decomposition of surface-bound IrCl3 to surface-bound IrCl2 and Cl on Ir(111) with 9.7 coadsorbed O atoms per nm², simulation cell of 1.03 nm² in the surface plane / rev-vdW-DF2 (remark: this method missed its lab check on clean surfaces' barriers; the layer rearranges into a higher form than its reference, and a lower one may exist; the search may have missed a lower arrangement of the layer) / reaction barrier measured from the adsorbed reactant 0.55 eV / saddle-point energy with respect to the gaseous reactant -2.20 eV / transition-state energy relative to that on the clean surface, both referenced to the gas phase 2.13 eV
amorphous In-Ga-O with In:Ga = 1:2, Ga atom (with a share of the trapped electrons; neighbours O at 1.86, 1.93 and 2.01 Å; nearest metal Ga at 2.59 Å; 2.78 Å from the defect) at interstitial H (charge -1; as a hydroxyl; nearest metals Ga at 2.5 Å, In at 2.7 Å, Ga at 2.8 Å, Ga at 3.0 Å and In at 3.1 Å) / DFT-r2SCAN (remark: a learned potential made the glass; metals trap two of the electrons, and in HSE06 such forms are almost never as stable as charge +1) / change in s-orbital occupation in the atomic sphere relative to the same atom in the defect-free structure 0.15